Computed values

Crystal, System, Theory, Remark, Result
ZnSe (space group F-43m) doped with 3.4×10²⁰ cm⁻³ Li occupying 1.56% of the Zn sublattice, "periodic neutral impurities, r2SCAN lattice of the undoped host, spin-orbit coupling neglected", LAK on r2SCAN geometries, the same calculation in HSE06 missed its lab check, rise of the absorption edge 0.189 eV; optical effective mass of the holes 0.732 m_e; unscreened plasma energy 0.804 eV
bulk InAs (F-43m) in which Hg substitutes for 6.25% of the In (N_Hg = 1.1×10²¹ cm⁻³), "ordered doping with neutral centers, lattice parameters constrained to undoped r2SCAN+rVV10 values, excluding spin-orbit coupling", HSE06 on r2SCAN geometries, this method missed its lab check, rise of the absorption edge (undoped host with as many holes in rigid bands) 0.592 eV; optical effective mass (undoped host with as many holes in rigid bands) 0.477 m_e; unscreened plasma energy (undoped host with as many holes in rigid bands) 1.79 eV
ZnTe (space group F-43m) doped with 5.6×10²⁰ cm⁻³ P occupying 3.12% of the Te sublattice, "ordered doping with neutral centers, lattice parameters constrained to undoped r2SCAN+rVV10 values, excluding spin-orbit coupling", TASK on r2SCAN geometries, the same calculation in HSE06 missed its lab check, rise of the absorption edge (undoped host with as many holes in rigid bands) 0.281 eV; optical effective mass (undoped host with as many holes in rigid bands) 0.518 m_e; unscreened plasma energy (undoped host with as many holes in rigid bands) 1.22 eV
InSb (space group F-43m) doped with 2.3×10²⁰ cm⁻³ S occupying 1.56% of the Sb sublattice, "ordered doping with neutral centers, lattice parameters constrained to undoped r2SCAN+rVV10 values, excluding spin-orbit coupling", LAK on r2SCAN geometries, the same calculation in HSE06 missed its lab check; the sampled k-points may miss some valleys, rise of the absorption edge (undoped host with as many electrons in jellium) 0.806 eV; optical effective mass (undoped host with as many electrons in jellium) 0.165 m_e; unscreened plasma energy (undoped host with as many electrons in jellium) 1.37 eV
InP (F-43m) with Hg on 3.12% of the In sites (6.1×10²⁰ cm⁻³), "periodic array of neutral dopants, at the undoped r2SCAN+rVV10 lattice, no spin-orbit coupling", r²SCAN, the same calculation in HSE06 missed its lab check, rise of the absorption edge 0.231 eV; optical effective mass of the holes 0.516 m_e; unscreened plasma energy 1.28 eV
GaSb (F-43m) with Ge on 6.25% of the Sb sites (1.1×10²¹ cm⁻³), "periodic array of neutral dopants, at the undoped r2SCAN+rVV10 lattice, no spin-orbit coupling", TASK on r2SCAN geometries, the same calculation in HSE06 missed its lab check, rise of the absorption edge 0.667 eV; optical effective mass of the holes 0.335 m_e; unscreened plasma energy 2.13 eV
P-4m2 phase of GaAlAs2 in which magnesium substitutes for 12.5% of the aluminum atoms (1.4×10²¹ dopants per cm³), "ordered alloy, periodic dopants in charge state q = 0, undoped lattice parameters from r2SCAN, w/o SOC", HSE06 on r2SCAN geometries, this method missed its lab check, rise of the absorption edge 0.284 eV; optical effective mass of the holes 0.523 m_e; unscreened plasma energy 1.90 eV
hexagonal ZnO (P63mc) in which P substitutes for 1.39% of the Zn (dopant concentration 5.9×10²⁰ cm⁻³), "non-SOC calculation, ordered array of charge-neutral dopants, undoped r2SCAN cell parameters, dopant point group 3m", TASK on r2SCAN geometries, the same calculation in HSE06 missed its lab check, rise of the absorption edge (undoped host with as many electrons in rigid bands) 1.584 eV; optical effective mass (undoped host with as many electrons in rigid bands) 0.506 m_e; unscreened plasma energy (undoped host with as many electrons in rigid bands) 2.19 eV
P-4m2 GaAlAs2 with 6.8×10²⁰ Cd atoms/cm³ occupying 6.25% of the Al positions, "ordered alloy, periodic dopants in charge state q = 0, undoped lattice parameters from r2SCAN, w/o SOC", HSE06 on r2SCAN geometries, this method missed its lab check, rise of the absorption edge 0.129 eV; optical effective mass of the holes 0.489 m_e; unscreened plasma energy 1.39 eV
"Sb_Zn-doped Zn2SnO4 (P4122) at 3.12% Zn-site occupancy, 7.7×10²⁰ cm⁻³", "ordered neutral dopants, site CN = 4 (O neighbors), undoped-host lattice (r2SCAN), site sym. 2, w/o SOC", LAK on r2SCAN geometries, the same calculation in HSE06 missed its lab check, rise of the absorption edge (undoped host with as many electrons in rigid bands) 0.942 eV; optical effective mass (undoped host with as many electrons in rigid bands) 0.400 m_e; unscreened plasma energy (undoped host with as many electrons in rigid bands) 1.63 eV
Te-site-doped 2H-MoTe2 (P63/mmc) with an atomic ratio Br/(Te + Br) of 1.56% (4.1×10²⁰ cm⁻³), "bulk van der Waals crystal, ordered neutral dopants, lattice fixed at undoped-host r2SCAN+rVV10 values, 3m site, without spin-orbit coupling", TASK on r2SCAN+rVV10 geometries, "the same calculation in HSE06 missed its lab check; another form is close in energy, and other methods may prefer it", rise of the absorption edge (undoped host with as many electrons in rigid bands) 0.059 eV; optical effective mass (undoped host with as many electrons in rigid bands) 0.713 m_e; unscreened plasma energy (undoped host with as many electrons in rigid bands) 0.885 eV
CdTe (space group F-43m) doped with 2.3×10²⁰ cm⁻³ As occupying 1.56% of the Te sublattice, "ordered doping with neutral centers, lattice parameters constrained to undoped r2SCAN+rVV10 values, excluding spin-orbit coupling", TASK on r2SCAN geometries, the same calculation in HSE06 missed its lab check, rise of the absorption edge (undoped host with as many holes in rigid bands) 0.161 eV; optical effective mass (undoped host with as many holes in rigid bands) 0.604 m_e; unscreened plasma energy (undoped host with as many holes in rigid bands) 0.718 eV
CdTe (F-43m) with Cl on 1.56% of the Te sites (2.3×10²⁰ cm⁻³), "periodic array of neutral dopants, at the undoped r2SCAN+rVV10 lattice, no spin-orbit coupling", LAK on r2SCAN geometries, the same calculation in HSE06 missed its lab check, rise of the absorption edge (undoped host with as many electrons in rigid bands) 0.819 eV; optical effective mass (undoped host with as many electrons in rigid bands) 0.276 m_e; unscreened plasma energy (undoped host with as many electrons in rigid bands) 1.06 eV
titanium-doped R3m InGaZnO4 with a dopant concentration of 3.1×10²¹ cm⁻³ (25% of the zinc sites), "crystalline, Ga and Zn in distinct layers, ordered neutral dopants, lattice constants fixed at pristine r2SCAN values, dopant site symmetry m, SOC neglected", r²SCAN, "the same calculation in HSE06 missed its lab check; another form is close in energy, and other methods may prefer it", rise of the absorption edge (undoped host with as many electrons in rigid bands) 1.984 eV; optical effective mass (undoped host with as many electrons in rigid bands) 0.659 m_e; unscreened plasma energy (undoped host with as many electrons in rigid bands) 2.53 eV
"W_Sn-doped Zn2SnO4 (P4122) at 6.25% Sn-site occupancy, 7.7×10²⁰ cm⁻³", "periodic neutral impurities, r2SCAN lattice of the undoped host, spin-orbit coupling neglected", r²SCAN, "the same calculation in HSE06 missed its lab check; dopant states pin the Fermi level, so the carrier count is an estimate", rise of the absorption edge (undoped host with as many electrons in rigid bands) 0.908 eV; optical effective mass (undoped host with as many electrons in rigid bands) 0.390 m_e; unscreened plasma energy (undoped host with as many electrons in rigid bands) 1.57 eV
"W-doped InGaZnO4 (R3m, 6.25% of Zn sites, 7.7×10²⁰ cm⁻³)", "Ga and Zn on distinct layers, neutral supercell dopants, host r2SCAN lattice constants, 3m site symmetry, SOC neglected", LAK on r2SCAN geometries, the same calculation in HSE06 missed its lab check, rise of the absorption edge (undoped host with as many electrons in rigid bands) 1.409 eV; optical effective mass (undoped host with as many electrons in rigid bands) 0.497 m_e; unscreened plasma energy (undoped host with as many electrons in rigid bands) 2.06 eV
ZnTe (space group F-43m) doped with 5.6×10²⁰ cm⁻³ I occupying 3.12% of the Te sublattice, "ordered doping with neutral centers, lattice parameters constrained to undoped r2SCAN+rVV10 values, excluding spin-orbit coupling", r²SCAN, the same calculation in HSE06 missed its lab check, rise of the absorption edge (undoped host with as many electrons in rigid bands) 0.631 eV; optical effective mass (undoped host with as many electrons in rigid bands) 0.251 m_e; unscreened plasma energy (undoped host with as many electrons in rigid bands) 1.75 eV
ZnSe (space group F-43m) doped with 6.9×10²⁰ cm⁻³ Cl occupying 3.12% of the Se sublattice, "periodic neutral impurities, r2SCAN lattice of the undoped host, spin-orbit coupling neglected", LAK on r2SCAN geometries, the same calculation in HSE06 missed its lab check, rise of the absorption edge (undoped host with as many electrons in rigid bands) 1.198 eV; optical effective mass (undoped host with as many electrons in rigid bands) 0.399 m_e; unscreened plasma energy (undoped host with as many electrons in rigid bands) 1.54 eV
InSb (space group F-43m) doped with 4.5×10²⁰ cm⁻³ Si occupying 3.12% of the Sb sublattice, "ordered doping with neutral centers, lattice parameters constrained to undoped r2SCAN+rVV10 values, excluding spin-orbit coupling", TASK on r2SCAN geometries, the same calculation in HSE06 missed its lab check, rise of the absorption edge 0.414 eV; optical effective mass of the holes 0.365 m_e; unscreened plasma energy 1.31 eV
InSb (space group F-43m) doped with 2.3×10²⁰ cm⁻³ Si occupying 1.56% of the Sb sublattice, "ordered doping with neutral centers, lattice parameters constrained to undoped r2SCAN+rVV10 values, excluding spin-orbit coupling", LAK on r2SCAN geometries, the same calculation in HSE06 missed its lab check, rise of the absorption edge 0.265 eV; optical effective mass of the holes 0.374 m_e; unscreened plasma energy 0.912 eV
hexagonal GaN (P63mc) in which Hf substitutes for 1.39% of the Ga (dopant concentration 6.1×10²⁰ cm⁻³), "periodic neutral impurities, r2SCAN lattice of the undoped host, spin-orbit coupling neglected", r²SCAN, the same calculation in HSE06 missed its lab check, rise of the absorption edge (undoped host with as many electrons in rigid bands) 1.088 eV; optical effective mass (undoped host with as many electrons in rigid bands) 0.370 m_e; unscreened plasma energy (undoped host with as many electrons in rigid bands) 1.51 eV
Ge (Fd-3m) with Cd on 3.12% of the Ge sites (1.4×10²¹ cm⁻³), "periodic array of neutral dopants, at the undoped r2SCAN lattice, no spin-orbit coupling, conduction band edge taken at L", TASK on r2SCAN geometries, the same calculation in HSE06 missed its lab check, rise of the absorption edge (undoped host with as many holes in rigid bands) 1.384 eV; optical effective mass (undoped host with as many holes in rigid bands) 0.341 m_e; unscreened plasma energy (undoped host with as many holes in rigid bands) 3.32 eV
"MgZnO2, Pmc2₁ phase, with 6.25% of Zn replaced by Sb (1.3 × 10^21 cm^-3)", "chemically ordered alloy, neutral supercell dopants, host r2SCAN lattice constants, m site symmetry, SOC neglected", TASK on r2SCAN geometries, "the same calculation in HSE06 missed its lab check; another form is close in energy, and other methods may prefer it; dopant states pin the Fermi level, so the carrier count is an estimate", rise of the absorption edge (undoped host with as many electrons in rigid bands) 0.703 eV; optical effective mass (undoped host with as many electrons in rigid bands) 0.460 m_e; unscreened plasma energy (undoped host with as many electrons in rigid bands) 1.42 eV
GaAlAs2 (P-4m2) with C on 1.56% of the As sites (3.4×10²⁰ cm⁻³), "ordered alloy, periodic array of neutral dopants, at the undoped r2SCAN lattice, no spin-orbit coupling", LAK on r2SCAN geometries, the same calculation in HSE06 missed its lab check, rise of the absorption edge 0.081 eV; optical effective mass of the holes 0.492 m_e; unscreened plasma energy 0.979 eV